DD-PBE0 run on single N-for-O substitution in an amorphous InGaZnO4 model obtained by cooling at 270 K ps⁻¹, at an O site originally bonded to Zn at 1.89 Å, Zn at 1.95 Å, Zn at 2.10 Å, In at 2.17 Å (remark: a learned potential made the glass; not checked against measurements, and a related check on crystals missed; a single hole may be bound too weakly; one site in one model) finished: trap depth E_c − E_t (+1/0) = 1.20 eV, trap depth E_c − E_t (0/−1) = 1.63 eV, trap level E_t − E_v (+1/0) = 2.20 eV, trap level E_t − E_v (0/−1) = 1.77 eV